Calculated properties

YAgPd$_6$O$_8$ [#200], O-site N (NO), 1 in every 16 substituted by SevenNet-0 (machine-learned potential) → energy of substitution 2.78 eV
Ba2SrAg3O6 [C2/m] by vdW-DF → mean atomic volume 17.4 Å³/atom
Hf$_2$VRh$_5$ [#55], Hf-site Ti (Ti$_\text{Hf}$), 1 in every 8 substituted by WC → N(E) within ~0.4 eV of E$_F$ 0.750 states/eV per atom
CaY$_2$Te$_3$ [#164], (11-20) slab, 6.5 Å thin film by PBEsol → γ$_{surf}$ 0.78 J/m2
IrRh$_3$Cu$_3$ [#176], (0001) slab, 10.8 Å thin film by HSE06 → workfunction 5.01 eV
Sr$_4$Ca$_4$La$_8$In$_{15}$Sn [#160] by optB88-vdW → N(E) within ~0.4 eV of E$_F$ 0.712 states/eV per atom
Cu$_2$InBi$_2$Se$_2$O$_4$ [#139], In-site Sn (SnIn), 1 in every 4 substituted by rVV10 (remark: doubtful: the cell's symmetry or starting geometry may have kept it from a lower structure) → energy of substitution 0.26 eV
stannite Cu2CdSnSe4 [I-42m], P substituting for Se, 1 in 16 by r2SCAN → energy of substitution 0.98 eV
MgNb$_2$S$_4$ [#58] by MACE-MPA-0 (machine-learned potential) → formation energy per atom -1.26 eV per atom
Ti$_4$NiAg [#123] by optPBE-vdW → mean atomic volume 16.1 Å³/atom
Mn2Fe5Co [R3m], (11-20) surface, 6.0 Å film by r2SCAN (remark: doubtful) → γ$_{surf}$ -0.06 J/m2
La$_3$RhAl$_3$Ge$_2$ [#189], (10-10) slab, 12.5 Å thin film by r2SCAN → average nearest-neighbor distance ⟨d$_{NN}$⟩ 2.790 Å, vertical distance between the film's topmost and bottommost nuclei 11.36 Å, shortest interatomic distance 2.674 Å